{"compound": "disordered RuO2 layer on Ru(0001), with 3.8 OH per nm² (a model of ruthenium's native oxide) versus amorphous SiO2 with 4.1 OH per nm²", "system": "initial uptake of tricarbonyl(trimethylenemethane)ruthenium after the inhibitor butanethiol (100 Pa; a full layer wherever it stays), precursor partial pressure 10 Pa", "method": "transition-state theory on r2SCAN+rVV10 (no better than guessing on published processes)", "remark": "this method missed its lab check on sticking probabilities; first steps on ideal surfaces, not a film's selectivity; one patch of a glass that a learned potential made; the reference surface relaxed to a lower form; the slab has a lower form; this approach missed its lab check on selectivity; uptake on oxidised Ru may be too low", "lg of the uptake rate on surface-oxidised Ru relative to that on SiO2, at 150 °C": -14.1}
{"compound": "gaseous TiH⁺", "system": "triplet, cation of: titanium monohydride", "method": "B2GP-PLYP-D3(BJ)//ωB97X-D3(BJ)", "remark": "the singlet is spin-contaminated, so the true gap is probably about twice this", "singlet–triplet electronic energy gap (ES − ET) [eV]": 0.54}
{"compound": "wurtzite gallium(III) nitride", "system": "V_{Ga}–Si_{Ga}, charge -1, spin 1/2, about C1 symmetry, nucleus: Si with 4 N at 1.69 to 1.81 Å, part of the defect, 5.15 Å from the atom with the most spin", "method": "r2SCAN on HSE06 geometries", "Voronoi spin population of the atom [electrons]": 0.000}
{"compound": "Al(111) + 3.6 Br nm⁻² (terrace)", "system": "etch step *AlBr + *Br → AlBr2(g) (the Al is an adatom, and takes Br from the terrace), simulation cell with a 1.10 nm² cross-section parallel to the surface", "method": "rev-vdW-DF2//r2SCAN+rVV10", "remark": "not checked against measurements; another form of the site takes a further ligand with no barrier; the open-shell product is less sure; the saddle may be that of another motion", "overall barrier including desorption (largest rise from any state to a later one) [eV]": 2.26}
{"compound": "w-aluminium nitride", "system": "N_{i}–B_{Al}, minimum-energy configuration at every charge state", "method": "r2SCAN", "remark": "the spin is unsure; not checked against measurements", "lowest principal value of the elastic dipole tensor for q = +1, EF = E_VBM (positive = expansive) [eV]": -6.3, "P2 (principal elastic dipole components ordered P1 ≤ P2 ≤ P3, positive = expansive), q = +1, EF = E_VBM [eV]": 2.6, "largest elastic dipole eigenvalue at charge +1, Fermi energy at the valence-band maximum (positive if the lattice expands) [eV]": 8.9}
{"compound": "added Mo atom in a-Nb2O5", "system": "q = 0 e, averaged over the simulation cells", "method": "r2SCAN", "remark": "a learned potential made the glass", "Mo Bader charge, initial configuration of migration [e]": 1.52, "total magnetization at the starting point of the migration path [Bohr magnetons]": 0, "distance between Mo and the closest neighboring atom in the initial configuration for migration [Å]": 2.03, "strain energy of the glass in the initial state of migration [eV]": 3.29}
{"compound": "gas-phase ZrCl2(NH2) fragmenting into ZrCl(NH2) and atomic chlorine", "method": "CCSD(T)//ωB97X-D3(BJ)", "remark": "not checked against measurements; a ground state's spin is unsure", "energy required to break the bond at T = 0 K [eV]": 5.46}
{"compound": "the gas-phase dissociation CdI⁻ → Cd + I⁻", "method": "ωB97M-V//ωB97X-D3(BJ)", "remark": "not checked against measurements", "D(0 K) [eV]": 0.47}
{"compound": "the gas-phase insertion WF6 + SiF2 → W(SiF3)F5", "method": "ωB97X-D3(BJ)", "internuclear distance R(W-F) of the ruptured bond in the reaction product [Å]": 3.46, "MBO(W···F) for the cleaved bond in the product": 0.02, "length of the newly formed W–Si bond in the product [Å]": 2.56, "MBO(W–Si) for the new bond in the product": 0.90, "length of the newly formed Si–F bond in the product [Å]": 1.58, "MBO(Si–F) for the new bond in the product": 1.19}
{"compound": "amorphous Si2N2O with 1.7 NH2, 3.4 OH and 3.4 NH per nm²", "system": "etch step (*NH)2(*O)Si(OH) + HF(g) + H2O(g) → (*NH)(*O)SiF(OH) + *NH2 + H2O(g) (HF breaking the Si-N back bond, with H2O as the proton's relay), at the Si that starts bonded to O at 1.62, O at 1.66, N at 1.70 and N at 1.73 Å, whose 1.73 Å bond breaks, 1.18 nm² cell", "method": "transition-state theory on r2SCAN+rVV10", "remark": "this method missed its lab check on barriers; its edge-sharing tetrahedra may be unusually reactive; one patch of a glass that a learned potential made; one site of one small amorphous model; the surface is metastable, as it has a lower form", "log₁₀[k(25 °C)/s⁻¹] for reaction from the adsorbed complex": -5.5, "log₁₀[k(250 °C)/s⁻¹] for reaction from the adsorbed complex": 1.6, "log₁₀[k(600 °C)/s⁻¹] for reaction from the adsorbed complex": 5.3}
{"compound": "adsorbate-free Rh (111) facet", "system": "Cl atom (in Cl2Si; bonded to Si; one of 2 alike) of reacted Si2Cl6 (split into 2 × Cl2Si (on Rh) and 2 × Cl (on Rh)), surface coverage 1.01 nm⁻²", "method": "r2SCAN ΔSCF on r2SCAN+rVV10 geometries", "remark": "not checked against measurements; other products may be lower", "chemical shift of the chlorine 2p3/2 binding energy relative to chlorine bonded to silicon in Si2Cl6 vapour, corrected by adding the work function of the adsorbate-free surface [eV]": -2.42, "initial-state component of the Cl 2p3/2 binding energy shift with respect to Cl bound to Si in gaseous Si2Cl6, vacuum-referenced by adding the adsorbate-free surface's work function [eV]": -0.25, "screening term in ΔEB(Cl 2p3/2) relative to Si-bound Cl in Si2Cl6(g), with the adsorbate-free work function φ added to the Fermi-referenced EB [eV]": -2.17}
{"compound": "ruthenium monoaluminide (RuAl)", "space_group": "No. 221", "system": "Cu diffusion via vacancies, occupying the Al lattice site, associated with a missing Al atom", "method": "r2SCAN", "remark": "not checked against measurements; a structure wasn't relaxed in its final electronic state; an upper bound; activation energies built on it missed their lab check", "3D migration barrier [eV]": 3.38, "highest saddle-point energy for solute jumps, relative to the most stable solute–vacancy pair [eV]": 1.18}